Simulation summary

Task: estimate the DFT (r2SCAN) result for an O atom (bonded to 2 In, 1 Ga and 1 Zn at 1.86 to 2.20 Å) in amorphous InGaZnO4 (defect-free, quenched sample 7) (remark: such values missed their lab check; a learned potential made the glass).
Answer: quadrupole coupling C_Q of ¹⁷O -2.95 MHz and field-gradient asymmetry η 0.70